1. [Ba(C2H4NO2)(OH)(H2O)6](aq), distorted dodecahedral, singlet, ligand bound by 1 carboxyl O; ligand, in any protonation state: glycinate: ωB97M-V/SMD//B3LYP-D4 with no outer waters ligand carboxyl O–Ba Wiberg bond order 0.05, Ba–hydroxido Wiberg BO 0.06, highest Wiberg bond index (WBI) between Ba and a coordinated water molecule 0.05